Ir$_{3}$B$_{2}$ (Imma, orthorhombic), (001) slab, terminated by 2 Ir, with B beneath by r²SCAN -> surface energy 2.12 J/m²
TmNiSi$_{2}$ (Cmcm, orthorhombic), (131) slab, Ni-terminated, with Si beneath by r²SCAN -> surface energy 1.47 J/m²
eta-manganese(II) nitride by r²SCAN -> formation energy -0.58 eV per atom; vs experimental value: formation enthalpy = -204.2 kJ/mol (tetragonal)
Ag$_{2}$GeS$_{3}$ (Cmc2$_{1}$, orthorhombic), $\mathrm{Ge_{S}}$ defect, site 4a at 0 0.36 0.83 by r2SCAN with HSE06 band edges -> zero phonon line (hole capture at charge -1) 1.19 eV, relaxation energy (hole capture at charge -1) 0.13 eV, emission peak if radiative (hole capture at charge -1) 1.05 eV, emission width at 300 K (hole capture at charge -1) 0.20 eV